Computed values

According to r²SCAN+rVV10, the reaction Mo(NtBu)2(NMe2)2 → Mo(NtBu)2(NMe2)* + NMe2* (Mo(NtBu)2(NMe2)2 = bis(tert-butylimido)bis(dimethylamido)molybdenum) at a full inhibitor layer of bis(dimethylamino)dimethylsilane (bound by SiMe2(NMe2)2 → SiC4H12N* + C2H6N*; 1.1 per nm²), less one molecule per cell, on bare TiN(100) (1.78 nm² cell) (remark: an unconfirmed saddle) has a Bader charge of the reacting Ti atom at the transition state of 1.92 e, a Bader charge of the reacting Mo atom at the transition state of 1.68 e and a Bader charge of the reacting N atom at the transition state of -1.12 e.

At the scalar-relativistic ωB97M-V level, an isolated neutral Na–Co atom pair (lowest state found, classical two-body scattering using the repulsive portion of V(R), COM collision energy) (remark: not checked against measurements) shows a MTCS at 100 eV of 2.69 Å², a MTCS at 300 eV of 1.52 Å², a MTCS at 1000 eV of 0.714 Å² and a MTCS at 3000 eV of 0.331 Å².

According to LAK + Boltzmann transport with a constant mean free path, Li$_{2}$AuSn [F$\bar{4}$3m] (r2SCAN-relaxed structure) (remark: the same calculation in r2SCAN missed its lab check) has an ordinary R$_{H}$ (295 K, B → 0) of 2.32 ×10⁻¹⁰ m³/C.

At the r²SCAN+rVV10 level, a pseudomorphic Ir overlayer on Al(111) (remark: this method missed its lab check on wetting) shows a differential formation energy per atom of monolayer 1, unstrained bulk metal reference (wetting if negative) of -0.28 eV, a formation energy per atom of monolayer 2 relative to the unstrained bulk metal of 0.74 eV, a formation energy per atom of monolayer 3 relative to the unstrained bulk metal of 0.01 eV, a γ(1 ML/substrate) − γ(bare substrate), with μ$_{metal}$ = E$_{bulk}$ of -0.64 J/m2, a per-atom atomization energy of the first adsorbed monolayer, to free atoms and the bare substrate of 7.85 eV and a subsurface burial energy of the first monolayer, per atom (negative if burial is favored) of -0.91 eV.